Computed values

Compound	Symmetry	Theory	Enthalpy of formation [eV per atom]
tetragonal Sr2Rh6P5	#139	r2SCAN meta-GGA	-1.01
tetragonal La2AgCuO2S2	#115	r2SCAN meta-GGA	-2.21
rhombohedral Li2AgLaBr6	#146	r²SCAN+rVV10	-1.64
monoclinic La8Co4Ag	#12	r2SCAN meta-GGA	0.01